## amorphous InGaZnO4 surface with OH at an areal density of 6.9 nm⁻², surface O atom (bonded to 2 H and In; donating an H bond to O; 0.2 Å above the adsorbate-free surface's top heavy atom) beside intact adsorbed SiHCl3, 0.86 nm⁻² coverage
PBEsol ΔSCF on r2SCAN+rVV10 geometries results
remark: its lab check passed, but had no case like this; one small patch, and a learned potential made the glass; the surface is metastable, as it has a lower form; at best metastable, as a reacted form is lower; a bond of the surface opens
O 1s core-level binding energy (CLBE, from the surface's pre-adsorption vacuum level, aligned to one measured peak): 538.41 eV
ΔBE(O 1s) vs. the substrate peak: 3.76 eV